Calculated properties

(110)//(001) interphase boundary between BCC Mo and B20-structured PtAl, listed from the bottom up, matched at 20:6 surface cells, strained by up to 1%, each crystal's close-packed rows turned from the last one's by 6° by r2SCAN (remark: this method missed its lab check; an idealized interface) → work of adhesion (between the lower Mo and the upper PtAl) 3.00 J/m²
diamond cubic silicon, interstitial nitrogen, in the lowest form on its migration path by PBEsol (remark: the same calculation in r2SCAN missed its lab check) → relaxation volume (charge -1, Fermi level at the valence band top) 8.6 Å³, relaxation volume (charge -1, Fermi level at the conduction band bottom) 11.6 Å³
polar orthorhombic (Pca21) Hf0.5Zr0.5O2 with Ga on 6.25% of the cation sites and compensating vacancies on 1.56% of the O sites, (111) film at -1% biaxial strain, one quasi-random Hf15Zr15Ga2O63 cell by r2SCAN (remark: not checked against measurements) → theoretical band gap (counting any defect levels) 4.10 eV
(0001) face of ruthenium with 25% of its hcp hollows filled by oxygen in a 2×2 superstructure, N atom (in H4NSi3; bonded to 3 Si, and to 2 Ru of the surface) of reacted trisilylamine (split into H4NSi3 (on O and Ru) and 5 × H (on Ru)), coverage 0.99 per nm² by r2SCAN+rVV10 (remark: other products may be lower) → shortest bond length N-Si 1.78 Å, longest bond length N-Si 1.94 Å, bond length N-Ru (to the surface) 2.22 Å, height above the adsorbate-free surface's top heavy atom 0.7 Å
trigonal silica (#152), α-quartz structure, in uniaxial strain normal to (0001), lateral lattice held by r2SCAN (remark: on a k-mesh that may miss the band edges) → theoretical band gap (at 0% tensile strain) 6.62 eV, theoretical band gap (at 1.2% tensile strain) 6.58 eV, theoretical band gap (at 3% tensile strain) 6.51 eV, theoretical band gap (at 6% tensile strain) 6.34 eV, theoretical band gap (at 9% tensile strain) 6.06 eV, theoretical band gap (at 12% tensile strain) 5.78 eV
reactant complex of the gas-phase protolysis Pt(CH3)2(cod) + HCOOH → Pt(HCOO)(CH3)(cod) + CH4, singlet; cod: 1,5-cyclooctadiene by ωB97X-D3(BJ) → Pt-C distance (bond that the reaction breaks) 2.06 Å, Pt-C Mayer bond order (bond that the reaction breaks) 0.96, H-O distance (bond that the reaction breaks) 0.99 Å, H-O Mayer bond order (bond that the reaction breaks) 0.84, Pt-O distance (bond that the reaction forms) 3.37 Å, Pt-O Mayer bond order (bond that the reaction forms) 0.05
amorphous In-Ga-Zn oxide (In:Ga:Zn = 3:1:1), O atom (bonded to 4 In; 2.76 Å from the defect) at interstitial H (charge -1; as a hydroxyl; nearest metals In at 2.5 Å, In at 2.6 Å, In at 2.7 Å, Zn at 2.8 Å and In at 2.8 Å) by HSE06 on r2SCAN geometries (remark: such values missed their lab check; a learned potential made the glass; metals trap two of the electrons, and in HSE06 such forms are almost never as stable as charge +1; includes a lasting rearrangement of the glass) → quadrupole coupling C_Q of ¹⁷O 2.15 MHz
pristine Cu2O(111), ordered monolayer of the thiol C6H6S (R-SH → RS* + H*, R = phenyl, H* on a surface anion) by BEEF-vdW on rev-vdW-DF2 geometries (remark: this kind of calculation missed its lab check; a non-stoichiometric surface may be more stable; at one density or more, the molecules pull a cation off the surface, and may etch it; at one density or more, includes a rearrangement of the surface) → packing density with the lowest energy per molecule (out of 3.23 and 4.84) 3.23 molecules/nm²
cubic ruthenium aluminide (#221), interstitial hydrogen by LAK + defect scattering theory (remark: not checked against measurements) → residual resistivity in the dilute limit 0.708 μΩ cm per at.%
zincblende Si0.5Ge0.5, cadmium on the silicon site, an ordered alloy, net spin 2 μB at charge 0 and 1 μB at charge -1 by HSE06 (remark: the spin is unsure; such values missed their lab check) → effective phonon energy (charge 0, along the 0/-1 configuration coordinate) 14 meV, relaxation energy (charge -1, from the geometry of charge 0) 0.11 eV, Huang Rhys factor (charge -1, from the geometry of charge 0) 6.0, effective phonon energy (charge -1, along the 0/-1 configuration coordinate) 18 meV, emission width at 0 K (electron capture at charge 0) 0.08 eV
hexagonal ScAgGe (#189), r2SCAN structure by HSE06 → product ρλ of resistivity and mean free path (constant mean free path, along a) 205 ×10⁻¹⁶ Ω m², product ρλ of resistivity and mean free path (constant mean free path, along c) 51.8 ×10⁻¹⁶ Ω m², product ρλ of resistivity and mean free path (constant mean free path, from the conductivity's mean over directions) 103 ×10⁻¹⁶ Ω m²
monoclinic IGZO (#10), complex formed by an oxygen vacancy defect and nitrogen on the oxygen site, Ga and Zn ordered in rows, charge 0, spin 1/2, on the O site with 2 Ga and 2 Zn at a mean 1.99 Å and the O site with 2 Ga and 2 Zn at a mean 2.03 Å, about C1 symmetry by r2SCAN on HSE06 geometries (remark: this charge is never the stable one) → net spin on all the Ga atoms 0.31 electrons, net spin on all the In atoms 0.03 electrons, net spin on all the N atoms 0.06 electrons, net spin on all the O atoms 0.37 electrons, net spin on all the Zn atoms 0.23 electrons
gaseous CFBr, name: bromofluoromethylene by r2SCAN-D4//ωB97X-D3(BJ) (remark: not checked against measurements) → vertical electron affinity 0.95 eV, adiabatic electron affinity 1.49 eV, anion vertical detachment energy 1.96 eV
acetone adsorbed on hydroxylated monoclinic HfO2(-111), with 2.3 terminal OH and 2.3 bridging OH per nm², coverage 0.76 per nm², intact by r2SCAN+rVV10 (remark: a bond of the surface opens) → shortest bond from adsorbate O to surface Hf 2.04 Å, shortest bond from adsorbate C to surface O 1.53 Å, largest change in C-O bond length on adsorption 0.152 Å, largest change in C-C bond length on adsorption 0.011 Å
perovskite SrSnO3, (110) film at 0% biaxial strain, space group P-1 by PBEsol (remark: not checked against measurements; functionals give different space groups) → strain energy relative to the stress-free cell 0.2 meV per formula unit, mean in-plane stress (positive if tensile) 0.0 GPa
an isolated pair of neutral Ti and Bi atoms, lowest electronic state found, head-on collision, by centre-of-mass energy by scalar-relativistic r2SCAN (remark: not checked against measurements) → distance of closest approach (at 300 eV) 0.903 Å, distance of closest approach (at 1000 eV) 0.655 Å, distance of closest approach (at 3000 eV) 0.466 Å
cubic aluminum (#225), exchange of a solute Ir atom with a neighboring Al vacancy, 2.83 Å jump with fractional vector 0, 0.5, 0.5 by RPBE + a wind-force scattering model (remark: the same calculation in r2SCAN missed its lab check) → electron-wind coefficient K, the wind's effective charge times the resistivity (negative if pushed along the electron flow) (current along the jump) -680 μΩ cm
gas-phase addition of CH3OH to MoOF4 to form Mo(CH3O)(OH)F4 by ωB97M-V//ωB97X-D3(BJ) (ωB97X-V for some structures) → Eckart tunneling factor at the highest transition state (100 °C) 4.4, Eckart tunneling factor at the highest transition state (200 °C) 2.3, Eckart tunneling factor at the highest transition state (300 °C) 1.7, Eckart tunneling factor at the highest transition state (400 °C) 1.5
regular C-C bond near the SiO2/4H-SiC interface (polar faces, model 4), 1.1 Å into the 4H-SiC from interface 1, the Si face, (0001), of 4H-SiC against SiO2, total charge 0, reaction: C-C + H2 → C-H + H-C by HSE06 + transition-state theory with a kT/h prefactor (remark: one path at one site in one model; not checked against measurements) → log10 of the zero-point-corrected forward rate per second (at 125 °C) -30.6, log10 of the zero-point-corrected forward rate per second (at 400 °C) -12.6, log10 of the zero-point-corrected reverse rate per second (at 125 °C) -31.7, log10 of the zero-point-corrected reverse rate per second (at 400 °C) -13.2
O dangling bond (backed by one Si) with Cl in place of the O near the interface of SiO2 on Si(001) (model 3), 5.4 Å into the amorphous SiO2 from interface 1 by HISS (remark: one site in one model; shallow levels aren't counted) → stable charge across the gap of Si 0.00 e
wurtzite aluminum nitride (#186), strontium on the aluminum site, charge -1, no free-carrier scattering, averaged over directions by r2SCAN + T-matrix and Boltzmann transport (remark: this method missed its lab check on dopants that give free carriers; the defect's scattering is probably a little low) → lattice thermal conductivity at 300 K (1e17 defects/cm³) 341 W/(m K), lattice thermal conductivity at 300 K (1e18 defects/cm³) 322 W/(m K), lattice thermal conductivity at 300 K (1e19 defects/cm³) 249 W/(m K), lattice thermal conductivity at 300 K (1e20 defects/cm³) 115 W/(m K), lattice thermal conductivity at 300 K (1e21 defects/cm³) 33.0 W/(m K)
polar orthorhombic (Pca21) ZrO2 with Mg on 3.12% of the cation sites and compensating vacancies on 1.56% of the O sites, clamped to the polar phase's (111) plane at +1% biaxial strain, in its own lowest orientation, one quasi-random Zr31MgO63 cell by PBEsol (remark: not checked against measurements) → energy relative to the polar Pca21 film 0.0 meV per formula unit
clean α-Al2O3(0001), Si atom (bonded to 3 O of the surface) of reacted SiH2 (split into Si (on O) and 2 × H (on Al)), coverage 0.73 per nm² by r2SCAN ΔSCF on r2SCAN+rVV10 geometries (remark: not checked against measurements; other products may be lower) → core-level Si 2p3/2 binding-energy shift (relative to Si bonded to 2 H in gaseous SiH2) -1.95 eV, initial-state part of the Si 2p3/2 shift (relative to Si bonded to 2 H in gaseous SiH2) -0.27 eV, final-state (screening) part of the Si 2p3/2 shift (relative to Si bonded to 2 H in gaseous SiH2) -1.68 eV
bare (111)-oriented copper surface, ordered monolayer of the carboxylic acid C12H24O2 (R-COOH → RCOO* + ½ H2, R = undecyl), 4.55 molecules per nm², 1 per cell by BEEF-vdW on rev-vdW-DF2 geometries (remark: not checked against measurements) → reaction energy per molecule (from the uncoated surface and the gas, negative if favourable) -1.11 eV, work function of the uncoated surface 4.98 eV
hydroxylated hexagonal La2O3(0001) at a coverage of 10.0 OH per nm², reaction O-H* + Hf(NMe2)4 → O-Hf(NMe2)3* + HNMe2 (first ligand exchange), 1.20 nm² cell by HSE06-D3(BJ)//r2SCAN+rVV10 (remark: not checked against measurements) → adsorption energy before reaction (negative if bound) -2.25 eV, reaction energy (from the separated reactants to the separated products) -1.67 eV, reaction energy (from the separated reactants to the separated products, at the best site found) -2.63 eV, reaction energy (from the separated reactants to the adsorbed products, before desorption) -2.26 eV, desorption energy of the gaseous product 0.59 eV
gaseous MnCl(CO)2, name: dicarbonylchloromanganese by ωB97M-V//ωB97X-D3(BJ) (remark: not checked against measurements; a ground state's spin is unsure; spin-contaminated) → adiabatic electron affinity 1.57 eV, anion vertical detachment energy 2.12 eV
Ti-doped t-ZrO2 (P42/nmc, 6.25% Ti on cation sites), clamped to the polar phase's (111) plane at -3% biaxial strain, in its own lowest orientation, one quasi-random Zr30Ti2O64 cell by r2SCAN+rVV10 (remark: the tetragonal cell is distorted, and is tetragonal only on average) → mean Born effective charge of Ti 5.18 e, mean Born effective charge of Zr 5.32 e, mean Born effective charge of O -2.66 e
CrB-type tantalum monoboride by r2SCAN+SOC (remark: not checked against measurements) → squared Drude plasma energy (along a) 15.6 eV², squared Drude plasma energy (along b) 23.7 eV², squared Drude plasma energy (along c) 23.4 eV²
Mo (110), bare, reaction MoCl5 → MoCl4* + Cl* at a full inhibitor layer of pivalic acid (bound by tBuCOOH → C5H9O* + O* + ½ H2; 2.6 per nm²), 1.54 nm² cell, gas at 10 Pa by transition-state theory on rev-vdW-DF2//r2SCAN+rVV10 (remark: not checked against measurements; from a constrained structure, not a true saddle; other bonds change too; the adsorbed precursor is ionized, so this holds only at about one per cell; the inhibitors move aside, over an unknown barrier; the product can fall back, so it assumes a further step that takes 1 s; the top may be a constrained point on the way into the layer; with estimated vibrations) → log10 of the net rate per site in s⁻¹, ignoring competing reactions (250 °C) 0.2, log10 of the net rate per site in s⁻¹, ignoring competing reactions (400 °C) -3.0, log10 of the net rate per site in s⁻¹, ignoring competing reactions (550 °C) -5.0
CHCHCHCHCHC adsorbed on Si-terminated t-MoSi2(112) by RPBE//rev-vdW-DF2 (remark: the same calculation in rev-vdW-DF2 missed its lab check) → formation energy (against CH4(g) and H2(g)) 8.11 eV
cubic diamond (carbon), interstitial aluminum, charge -1, no free-carrier scattering by r2SCAN + T-matrix and Boltzmann transport (remark: this method missed its lab check on dopants that give free carriers) → threshold defect concentration (lowering the lattice thermal conductivity at 300 K by 10%) 1e+18 cm⁻³, threshold defect concentration (lowering the lattice thermal conductivity at 300 K by 50%) 1.4e+19 cm⁻³
free pair of neutral vanadium and barium atoms, lowest electronic state found, relative to the separate atoms by scalar-relativistic Hartree-Fock (remark: not checked against measurements) → interaction energy (0.3 Å apart) 8059.5 eV, interaction energy (0.35 Å apart) 5455.8 eV, interaction energy (0.4 Å apart) 3855.2 eV, interaction energy (0.45 Å apart) 2792.0 eV, interaction energy (0.5 Å apart) 2022.7 eV, interaction energy (0.6 Å apart) 1099.7 eV